| Compound | Space group | System | Functional | Remark | Result |
|---|---|---|---|---|---|
| perovskite LiNiH<sub>3</sub> | - | holes | HSE06+SOC | - | S (300 K, doping 1e+18 cm⁻³) -4 μV/K; S (300 K, doping 1e+19 cm⁻³) -4 μV/K; S (300 K, doping 1e+20 cm⁻³) -4 μV/K; S (300 K, doping 1e+21 cm⁻³) 1 μV/K |
| CdCl2-type CdBr2 | R-3m | holes | HSE06+SOC | - | S (300 K, doping 1e+18 cm⁻³) 725 μV/K; S (300 K, doping 1e+19 cm⁻³) 527 μV/K; S (300 K, doping 1e+20 cm⁻³) 335 μV/K; S (300 K, doping 1e+21 cm⁻³) 164 μV/K |
| phase III KNO<sub>3</sub> | - | electron carriers | r2SCAN+SOC | - | S (300 K, doping 1e+18 cm⁻³) -643 μV/K; S (300 K, doping 1e+19 cm⁻³) -446 μV/K; S (300 K, doping 1e+20 cm⁻³) -252 μV/K; S (300 K, doping 1e+21 cm⁻³) -89 μV/K |
| RbVO2(IO3)2 | P-1 | electrons | HSE06+SOC | The electrons are so heavy that they may hop rather than move in bands, which the calculation assumes | S (300 K, doping 1e+18 cm⁻³) -711 μV/K; S (300 K, doping 1e+19 cm⁻³) -512 μV/K; S (300 K, doping 1e+20 cm⁻³) -314 μV/K; S (300 K, doping 1e+21 cm⁻³) -117 μV/K |
| Cs<sub>3</sub>Ta(O<sub>2</sub>)<sub>4</sub> | I-42m | electron carriers | r2SCAN+SOC | - | S (300 K, doping 1e+18 cm⁻³) -591 μV/K; S (300 K, doping 1e+19 cm⁻³) -393 μV/K; S (300 K, doping 1e+20 cm⁻³) -206 μV/K; S (300 K, doping 1e+21 cm⁻³) -69 μV/K |
| delafossite CuRhO<sub>2</sub> | R-3m | holes | HSE06+SOC | - | S (300 K, doping 1e+18 cm⁻³) 745 μV/K; S (300 K, doping 1e+19 cm⁻³) 547 μV/K; S (300 K, doping 1e+20 cm⁻³) 349 μV/K; S (300 K, doping 1e+21 cm⁻³) 156 μV/K |
| scheelite-type LuVO<sub>4</sub> | - | holes | r2SCAN+SOC | - | S (300 K, doping 1e+18 cm⁻³) 726 μV/K; S (300 K, doping 1e+19 cm⁻³) 527 μV/K; S (300 K, doping 1e+20 cm⁻³) 332 μV/K; S (300 K, doping 1e+21 cm⁻³) 156 μV/K |
| HfBe<sub>5</sub> | P6/mmm | holes | HSE06+SOC | - | S (300 K, doping 1e+18 cm⁻³) 10 μV/K; S (300 K, doping 1e+19 cm⁻³) 10 μV/K; S (300 K, doping 1e+20 cm⁻³) 10 μV/K; S (300 K, doping 1e+21 cm⁻³) 9 μV/K |
| K5AuP2 | P63/mmc | holes | HSE06+SOC | - | S (300 K, doping 1e+18 cm⁻³) 752 μV/K; S (300 K, doping 1e+19 cm⁻³) 554 μV/K; S (300 K, doping 1e+20 cm⁻³) 355 μV/K; S (300 K, doping 1e+21 cm⁻³) 156 μV/K |
| LaNb<sub>3</sub>O<sub>9</sub> | P2<sub>1</sub>/m | electron carriers | HSE06+SOC | - | S (300 K, doping 1e+18 cm⁻³) -581 μV/K; S (300 K, doping 1e+19 cm⁻³) -386 μV/K; S (300 K, doping 1e+20 cm⁻³) -207 μV/K; S (300 K, doping 1e+21 cm⁻³) -73 μV/K |
| Cu3NbTe3S | R3m | electrons | HSE06+SOC | - | S (300 K, doping 1e+18 cm⁻³) -609 μV/K; S (300 K, doping 1e+19 cm⁻³) -411 μV/K; S (300 K, doping 1e+20 cm⁻³) -220 μV/K; S (300 K, doping 1e+21 cm⁻³) -67 μV/K |
| IrP<sub>3</sub>O<sub>9</sub> | P-1 | holes | HSE06+SOC | The holes are so heavy that they may hop rather than move in bands, which the calculation assumes | S (300 K, doping 1e+18 cm⁻³) 727 μV/K; S (300 K, doping 1e+19 cm⁻³) 528 μV/K; S (300 K, doping 1e+20 cm⁻³) 330 μV/K; S (300 K, doping 1e+21 cm⁻³) 130 μV/K |
| YAl<sub>3</sub>N<sub>4</sub> | Cm | electron carriers | r2SCAN+SOC | - | S (300 K, doping 1e+18 cm⁻³) -335 μV/K; S (300 K, doping 1e+19 cm⁻³) -153 μV/K; S (300 K, doping 1e+20 cm⁻³) -42 μV/K |
| CuTaO<sub>3</sub> | C2/m | electron carriers | HSE06+SOC | - | S (300 K, doping 1e+18 cm⁻³) -746 μV/K; S (300 K, doping 1e+19 cm⁻³) -548 μV/K; S (300 K, doping 1e+20 cm⁻³) -349 μV/K; S (300 K, doping 1e+21 cm⁻³) -148 μV/K |
| Ca3In2P4 | Pnnm | electrons | r2SCAN+SOC | - | S (300 K, doping 1e+18 cm⁻³) -470 μV/K; S (300 K, doping 1e+19 cm⁻³) -277 μV/K; S (300 K, doping 1e+20 cm⁻³) -116 μV/K; S (300 K, doping 1e+21 cm⁻³) -19 μV/K |
| BaLaAgTe2Se | Cmcm | electrons | r2SCAN+SOC | - | S (300 K, doping 1e+18 cm⁻³) -434 μV/K; S (300 K, doping 1e+19 cm⁻³) -242 μV/K; S (300 K, doping 1e+20 cm⁻³) -86 μV/K; S (300 K, doping 1e+21 cm⁻³) -23 μV/K |
| La<sub>2</sub>B<sub>4</sub>O<sub>9</sub> | P-1 | electron carriers | r2SCAN+SOC | The electrons are so heavy that they may hop rather than move in bands, which the calculation assumes | S (300 K, doping 1e+18 cm⁻³) -785 μV/K; S (300 K, doping 1e+19 cm⁻³) -587 μV/K; S (300 K, doping 1e+20 cm⁻³) -388 μV/K; S (300 K, doping 1e+21 cm⁻³) -185 μV/K |
| SrRh<sub>2</sub>(SeO<sub>3</sub>)<sub>4</sub> | P2/m | electron carriers | HSE06+SOC | - | S (300 K, doping 1e+18 cm⁻³) -620 μV/K; S (300 K, doping 1e+19 cm⁻³) -424 μV/K; S (300 K, doping 1e+20 cm⁻³) -246 μV/K; S (300 K, doping 1e+21 cm⁻³) -116 μV/K |
| Cu2HgO4 | I41/a | electrons | HSE06+SOC | - | S (300 K, doping 1e+18 cm⁻³) -592 μV/K; S (300 K, doping 1e+19 cm⁻³) -394 μV/K; S (300 K, doping 1e+20 cm⁻³) -198 μV/K; S (300 K, doping 1e+21 cm⁻³) -48 μV/K |
| SmF<sub>3</sub> | Pnma | holes | r2SCAN+SOC | The holes are so heavy that they may hop rather than move in bands, which the calculation assumes | S (300 K, doping 1e+18 cm⁻³) 838 μV/K; S (300 K, doping 1e+19 cm⁻³) 639 μV/K; S (300 K, doping 1e+20 cm⁻³) 441 μV/K; S (300 K, doping 1e+21 cm⁻³) 244 μV/K |
| thortveitite-type Ca<sub>2</sub>As<sub>2</sub>O<sub>7</sub> | - | holes | r2SCAN+SOC | - | S (300 K, doping 1e+18 cm⁻³) 719 μV/K; S (300 K, doping 1e+19 cm⁻³) 521 μV/K; S (300 K, doping 1e+20 cm⁻³) 325 μV/K; S (300 K, doping 1e+21 cm⁻³) 146 μV/K |
| RhAsP | P2<sub>1</sub>/c | holes | r2SCAN+SOC | The undoped crystal's own electrons and holes change the coefficient by 10 μV/K or more up to 10¹⁸ per cm³ at 600 K and up to 10¹⁹ at 900 K, and the second set's often at heavier doping and lower temperature too. Those values hang on the gap, and on giving electrons and holes the same relaxation time. r2SCAN usually makes a gap too narrow. HSE06 gives these bands a gap of 0.87 eV | S (300 K, doping 1e+18 cm⁻³) 470 μV/K; S (300 K, doping 1e+19 cm⁻³) 280 μV/K; S (300 K, doping 1e+20 cm⁻³) 120 μV/K; S (300 K, doping 1e+21 cm⁻³) 46 μV/K |
| Cd3ZnO4 | P-43m | holes | r2SCAN+SOC | The undoped crystal's own electrons and holes change the coefficient by 10 μV/K or more up to 10¹⁹ per cm³ at 300 K, up to 10²⁰ at 600 K and up to 10²⁰ at 900 K, and the second set's often at heavier doping and lower temperature too. Those values, of which some even have their sign reversed, hang on the gap, and on giving electrons and holes the same relaxation time. r2SCAN usually makes a gap too narrow. HSE06 gives these bands a gap of 1.21 eV | S (300 K, doping 1e+18 cm⁻³) 76 μV/K; S (300 K, doping 1e+19 cm⁻³) 470 μV/K; S (300 K, doping 1e+20 cm⁻³) 294 μV/K; S (300 K, doping 1e+21 cm⁻³) 122 μV/K |
| huntite-type YGa<sub>3</sub>(BO<sub>3</sub>)<sub>4</sub> | R32 | holes | r2SCAN+SOC | The holes are so heavy that they may hop rather than move in bands, which the calculation assumes | S (300 K, doping 1e+18 cm⁻³) 756 μV/K; S (300 K, doping 1e+19 cm⁻³) 557 μV/K; S (300 K, doping 1e+20 cm⁻³) 359 μV/K; S (300 K, doping 1e+21 cm⁻³) 159 μV/K |